Calculated properties

Q: What does ensemble Monte Carlo (on r²SCAN's valleys corrected by HSE06) give for tetragonal Zn2HgSe3 (space group I-4m2) (bands: hse06, direction: fastest, kelvin: 300, field: 100, length: 50)?
A: The electron v_d,max is 1.76 10⁷ cm/s, the field strength at which the electron drift velocity rises to 90% of its maximum is 15 kV/cm, the electric field at peak electron drift velocity is 19 kV/cm, the drop in electron drift velocity from its peak to its value at twice the peak field is 33 %, the electron drift velocity at 100 kV/cm is 0.71 10⁷ cm/s and the electron ⟨E⟩ at 100 kV/cm is 1.202 eV.

Task: estimate the r²SCAN result for the hexagonal Be3Ti2Ge(20-23) surface (space group P63/mmc).
Answer: surface formation energy 2.18 J/m²

Task: estimate the r²SCAN result for monoclinic InBiLi2S4 (space group P2/c).
Answer: calculated band gap 1.06 eV

Q: What does r²SCAN+U, for one domain at 0 K give for PbBiFeHfO6 (space group R3)?
A: The absolute value of the piezoelectric charge constant d_33 along the c axis is 15.5 pC/N.

Q: What does r²SCAN+rVV10 give for the hexagonal AgCsSe(11-21) surface (space group P63/mmc)?
A: The surface formation energy is 0.44 J/m².

Q: What does PBEsol give for monoclinic Os2Ru2ThAs10P2 (space group C2/m)?
A: The E_form is -0.49 eV per atom.

Task: estimate the r²SCAN result for monoclinic BiRbSb (space group C2/m).
Answer: average volume per atom 43.4 Å^3/atom

Q: What does r²SCAN+rVV10 give for hexagonal WHgSe2 (space group P-6m2)?
A: The E_form is -0.43 eV per atom.

Task: estimate the r²SCAN result for orthorhombic Sn21Au2Ba4 (space group Fmm2).
Answer: formation energy with respect to competing phases 48 meV/atom and density of states at the Fermi level 0.35 per eV per atom

Q: What does r²SCANh give for Li2Zn3GeP4 (space group P-42m)?
A: The calculated band gap is 0.85 eV.

Task: estimate the r²SCAN+rVV10 result for PbHgSe2 (space group P3m1).
Answer: net magnetic moment μ 0.00 μ_B/atom

Q: What does PBEsol give for cubic SnPtMg (space group F-43m) (wavelength: 633, thickness: 10)?
A: The colour coordinate a* is -2, the CIELAB yellow-blue coordinate b* is 52, the chroma in the L*a*b* color space is 52, the total solar absorptance of a smooth, flat surface is 26 %, the light transmittance τ_v of a layer of thickness 10 nm under daylight illumination is 64 % and the photon-energy span of the hyperbolic band is 0.00 eV.

Q: What does at 0 K, the Pockels tensor give for orthorhombic Lu3B5O12 (space group Pmna)?
A: The max. clamped EO coefficient r_ij is 0.00 pm/V, the maximum ratio of clamped n³r to the dielectric constant in the field direction is 0.00 pm/V and the clamped Pockels figure of merit n³r maximised over direction is 0.0 pm/V.

Q: What does HSE06 give for tetragonal Ti4Ge3SiO16 (space group P-42m)?
A: The calculated band gap is 3.86 eV.

Q: What does G0W0 with spin-orbit coupling give for monoclinic TaHfONSe2 (space group P21)?
A: The calculated band gap is 2.24 eV.

Q: What does r²SCAN+rVV10 give for tetragonal Pt2BaP (space group I41/amd)?
A: The maximum zone-center phonon frequency without the nonanalytic correction is 502 cm^-1, the minimum optical vibrational frequency is 19 cm^-1 and the vibrational frequency of barium moving in phase with its own copies is 67 cm^-1.

Task: estimate the r²SCAN+rVV10 result for chalcopyrite cadmium germanium diarsenide (space group I-42d).
Answer: calculated density 5.58 g/cm^3, formation energy with respect to competing phases -15 meV/atom and cohesive energy E_c 3.01 eV per atom
Measurements on it find a density of 5.6 g/cm³ (crystalline state).

Q: What does DD-r²SCANH with spin-orbit coupling give for Li2CaNb4O8 (space group P2/m)?
A: The E_g^dir − E_g (DD-r2SCANH) is 0.00 eV.

Q: What does r²SCAN give for rhombohedral Sc2NaAsS2 (space group R3m)?
A: The net magnetic moment μ is 0.00 μ_B/atom.

Q: What does r²SCAN give for orthorhombic GaZn2PS2 (space group Cmc21)?
A: The bulk modulus B_0 is 78 GPa.

Q: What does r²SCAN give for the (110) surface of Zn2GaO2N (space group Cmc21)?
A: The surface formation energy is 1.43 J/m².

Task: estimate the r²SCAN+rVV10 result for tetragonal HgSr2S3 (space group I4/mmm).
Answer: E_form -1.63 eV per atom

Q: What does r²SCAN give for Pr3Os4Al12 (space group P63/mmc) (remark: 4f moments left out)?
A: The net magnetic moment μ is 0.04 μ_B/atom.

Q: What does HSE06 give for orthorhombic Zn2BaTlKSi2Te8 (space group P222)?
A: The calculated E_g (direct) is 1.85 eV, the calculated electronic band gap E_g with SOC included is 1.62 eV, the calculated density is 5.26 g/cm^3 and the formation energy with respect to competing phases is 9 meV/atom.